DFT results

zirconium titanium carbide Zr2TiC2 in #127; PBEsol+DMFT; maximum long-time d-shell magnetic moment in the paramagnetic phase: 0.291 μ_B; highest instantaneous on-site magnetic moment of the d electrons: 1.596 μ_B; ratio of the quasiparticle effective mass to the band mass: 1.152
Sn4Zn4Se7Te in P3m1, on the lattice of Hg4Zn4Se7Te; DFT (LDA); density of electronic states g(E) within roughly 0.4 eV on either side of the Fermi level: 0.164 states/eV per atom